DFT results

With r2SCAN+rVV10, we obtain for the reaction BuSH → C4H9S* + H* (by C-H scission; BuSH = butanethiol) on bare Mo(110) (1.12 nm² cell) a Bader charge of the reacting Mo atom at the transition state of 0.21 e, a Bader charge of the reacting C atom at the transition state of -0.26 e and a Bader charge of the reacting H atom at the transition state of -0.11 e.